Calculated properties

| Compound | Symmetry | System | Theory | Calculated band gap [eV] |
|---|---|---|---|---|
| CrRh5 | P-62m | (10-10) surface, 16.0 Å film | vdW-DF3-opt2 | 0.00 |
| trigonal CoNi3Cu2 | P3m1 | (11-20)-oriented surface, film thickness 3.7 Å | r²SCAN | 0.00 |
| TiSn2S6 | P-31m | sheet, 1 layer | LDA | 0.22 |
| tetragonal VOF (vanadium(III) oxyfluoride) | P41212 | (001)-oriented surface, film thickness 4.6 Å | WC | 0.00 |
| monoclinic Bi2SSeI2 | Pm | two-dimensional crystal, 2-layer | HSE06+D3 | 2.10 |
| ScIn2GaN4 | C2/m | (010) surface, 6.4 Å film | AM05 | 0.32 |
| MnBiSe2Br | - | slab model of the (001) surface, thickness ~13 Å, In replacing the outermost Bi atoms | HSE06 | 0.00 |
| trigonal PdNiIn2Bi | P3m1 | (11-20)-oriented surface, film thickness 4.5 Å | HSE06 | 0.00 |
| Ca3CrN3 | Cmcm | - | r²SCAN | 0.00 |
| BaSr2Zn | - | slab model of the (110) surface, ~8 Å thick, indexed on the ordered crystal's axes, outermost Ba replaced by Ca | PBEsol | 0.00 |
| cubic CaZn | Pm-3m | (110)-oriented surface, film thickness 15.3 Å | HSE06 | 0.00 |
| cubic ScHfIrPd | F-43m | (110)-oriented surface, film thickness 4.6 Å | HSE06 | 0.00 |